Compound & Symmetry & Theory & Energy separation between the two highest valence bands [eV] \\
\hline
C14H16N2O2 & P21 & r2SCAN+rVV10 & 0.00 \\
wurtz-stannite Cu2CdSnS4 & - & r2SCAN & 0.00 \\
C8H6BrCl3O & P-1 & r2SCAN+rVV10 & 0.01 \\
Ta2FeNiSn2 & I-42d & r2SCAN & 0.00 \\
SrCa(O2)2 & C2/m & r2SCAN & 0.29 \\
YSbO4 & I41/a & r2SCAN & 0.00 \\
Fr2Sb3 & Fmmm & r2SCAN+rVV10 & 0.58 \\
Pb2Bi2Se2S3 & P-3m1 & r2SCAN+rVV10 & 0.43 \\
KNa4I5 & Immm & r2SCAN+rVV10 & 0.00 \\
NH4CN7 & P21 & r2SCAN+rVV10 & 0.00 \\
Fr2CaBr2Cl2 & I4/mmm & r2SCAN+rVV10 & 0.00 \\
Ba3CaSb2O9 & P-3m1 & r2SCAN & 0.00 \\
BaSrPb2Br8 & Pmmm & r2SCAN+rVV10 & 0.00 \\
CdCl2·H2O & Cmcm & r2SCAN+rVV10 & 0.20 \\
BaAcPSe & R3m & r2SCAN+rVV10 & 0.00 \\
monoclinic TlGaS2 & - & r2SCAN+rVV10 & 0.58 \\
FrNdZnSe3 & Cmcm & r2SCAN+rVV10 & 0.00 \\
P2O5 & Fdd2 & r2SCAN & 0.00 \\
Rb2KIF6 & P-1 & r2SCAN & 0.00 \\
CsH2ICl8 & P-1 & r2SCAN+rVV10 & 0.22 \\
Na2MgSi & P63/mmc & r2SCAN & 0.00 \\
RbLiPtBr6 & P312 & r2SCAN+rVV10 & 0.04 \\
NbSeCl & R3m & r2SCAN+rVV10 & 1.64 \\
Cd3BeO4 & Pmn21 & r2SCAN & 0.02 \\